First-principles data

We ran DFT-HSE06 on a N dopant on an O site in monoclinic zirconium oxide [P2_1/c, no. 14] (site 4e at 0.43 0.17 0.66) (remark: further charges may be stable) and found that its no-phonon line energy for electron trapping by the defect in charge state 0 is 3.20 eV, its Franck–Condon shift for electron capture at charge 0 is 1.28 eV, its average phonon energy ⟨ħω⟩ for electron trapping at a defect of charge 0 is 54 meV, its lower limit of the Huang-Rhys parameter for electron capture at q = 0 is 23.4, its classical ΔE_b for nonradiative electron capture at charge 0 is 0.72 eV and its luminescence peak if a centre of charge 0 captures an electron radiatively is 1.92 eV.

We ran r2SCAN+rVV10 with HSE06 band edges on a vanadium dopant on a Zn site in HgZn2Se3 [Cc, no. 9] (site 4a at 0.0 0.42 0.0) (remark: further charges may be stable) and found that its unpaired-electron count n_unp at a net charge of +1 is 2 and its unpaired-electron count n_unp at a net charge of 0 is 3.

We ran r2SCAN with HSE06 band edges on a F dopant on a S site in monoclinic Cu2SiS3 (site 4a at 0.38 0.24 0.62, in the growth that favours it most) and found that its ΔH_f (E_F = E_VBM + E_g/2) is 1.75 eV.

When a (210)-oriented surface of Sr3LaP3 [P2_13, no. 198] (2 Sr termination above P, from the bulk band edges) is calculated with r2SCAN+rVV10, the valence band maximum below the vacuum level is 3.23 eV.

We ran DD-RSH-CAM on an O vacancy in Ag2Zr(SeO3)2F2 [Cmce, no. 64] (site 16g at 0.18 0.07 0.49) (remark: further charges may be stable) and found that its double donor level (+1/+2) above E_v is 1.87 eV, its double donor level (+1/+2) below E_c is 3.67 eV, its donor level (0/+1) above E_v is 2.96 eV and its donor level (0/+1) below E_c is 2.58 eV.

We ran r2SCAN+U on a (001)-oriented surface of FeSn(PO4)2 [P2_1/m, no. 11] (O termination above P) and found that its local magnetic moment of the topmost Fe atoms is 3.39 μ_B.

When a Ge antisite on the Hf site in scheelite-type hafnium germanate is calculated with r2SCAN with HSE06 band edges (remark: further charges may be stable), the unpaired-electron count n_unp at a net charge of +4 is 0.00, the unpaired-electron count n_unp at a net charge of +3 is 1, the unpaired-electron count n_unp at a net charge of +1 is 1, the unpaired-electron count n_unp at a net charge of 0 is 0.00 and the unpaired-electron count n_unp at a net charge of -2 is 0.00.

We ran DFT-r2SCAN on interstitial Sn diffusion in cuprite dicopper oxide (q = +2) and found that its migration barrier for 3D percolation is 0.50 eV.